GaAs (110) (F-43m) grown on ScAlO3 (100) (Pnma) by r²SCAN+rVV10 → work of interfacial separation 0.585 J m-2, minimum distance across the interface d_min 1.96 Å, interface dipole 0.750 eV